Simulation summary

## Ga3Al2PAs4 (R3m)
GFN1-xTB (tight binding) results
Hill-averaged shear modulus GH: 30.95 GPa
VRH Young's modulus: 79.73 GPa
elastic stiffness c11: 110.4 GPa
elastic stiffness c12: 42.45 GPa
elastic stiffness c13: 35.68 GPa
elastic stiffness c33: 116.4 GPa